Simulation summary

## a-InGaZnO4 model prepared by cooling at 270 K/ps, O atom (bonded to 2 Ga and 1 Zn; 2.97 Å from the defect) at an O vacancy holding one H (charge +1; as H on metal; the missing O was bonded to 1 Ga and 3 Zn; nearest metals Ga at 1.8 Å, Zn at 2.1 Å, Zn at 2.3 Å, Zn at 2.8 Å and Zn at 2.9 Å)
HSE06 on r²SCAN geometries results
remark: such values missed their lab check; a learned potential made the glass
¹⁷O C_Q: 4.95 MHz

## amorphous oxide with a metal composition of In:Ga:Zn = 2:1:1, O atom (bonded to 1 In, 1 Ga and 1 Zn; 3.93 Å from the defect) at interstitial H (charge +1; as a hydroxyl; nearest metals Zn at 2.4 Å, In at 2.6 Å, Zn at 2.6 Å, Ga at 2.7 Å and In at 2.8 Å)
DFT-r2SCAN results
remark: such values missed their lab check; a learned potential made the glass; includes a lasting rearrangement of the glass
¹⁷O C_Q: 5.90 MHz
asymmetry parameter η of the electric field gradient tensor: 0.71

## amorphous oxide with a metal composition of In:Ga:Zn = 3:1:2, O atom (bonded to 1 Ga and 3 Zn; 3.32 Å from the defect) at an O vacancy (charge 0; the missing O was bonded to 1 In, 1 Ga and 2 Zn; nearest metals In at 1.4 Å, Zn at 1.8 Å, Zn at 2.6 Å, Ga at 3.0 Å and Ga at 3.6 Å)
LAK on r²SCAN geometries results
remark: such values missed their lab check; a learned potential made the glass
¹⁷O C_Q: -2.29 MHz

## amorphous Ga2O3, O atom (bonded to 3 Ga; 3.96 Å from the defect) (the lower in coupling of 2 such) at an O vacancy (charge +2; the missing O was bonded to 3 Ga; nearest metals Ga at 1.7 Å, Ga at 2.0 Å, Ga at 2.0 Å, Ga at 3.0 Å and Ga at 3.5 Å)
LAK on r²SCAN geometries results
remark: such values missed their lab check; a learned potential made the glass; includes a lasting rearrangement of the glass
¹⁷O C_Q: 3.90 MHz